Computed values

DFT-PBEsol run on monoclinic MnCoNi10 in No. 12 finished: B0 = 224 GPa